compound  case  method  remark  CQ(¹⁷O) [MHz]  Voronoi spin population of the atom [electrons]
baddeleyite-type HfO2  Ti substitutional on Hf adjacent to a S substitutional on O (Ti_Hf–S_O), charge +1, spin 1/2, on the O site with 3 Hf at a mean 2.08 Å, about C1 symmetry, nucleus: O with 3 Hf at 2.07 to 2.13 Å, 3.05 Å from the atom with the most spin  r2SCAN on HSE06 geometries  this charge is never the stable one  1.67  0.028